Crystal & Symmetry & System & Theory & Remark & Result \\
\hline
zinc-blende gallium monoarsenide & - & $\mathrm{N_{i}}$ center, net spin 0 μB at charge +1 and 1 μB at charge 0, in a metastable form at charge +1 & HISS & such values missed their lab check & luminescence band width at 0 K for capture of an electron by the defect with charge +1 0.15 eV \\
θ-aluminium oxide & No. 12 & $\mathrm{H_{i}}$ center, net spin 1 μB at charge 0 and 0 μB at charge -1 & DD-r2SCAN & one charge is never the lowest (negative U); such values missed their lab check & full width at half maximum of the emission band at 0 K for hole capture at charge -1 0.94 eV \\
4H-carborundum & - & $\mathrm{O_{i}}$-$\mathrm{Si_{C}}$, on the hexagonal site of C, net spin 0 μB at charge +2 and 1 μB at charge +1, in a metastable form at charge +1 & HISS & one charge is never the lowest (negative U); such values missed their lab check & full width at half maximum of the emission band at 0 K for hole capture at charge +1 0.39 eV \\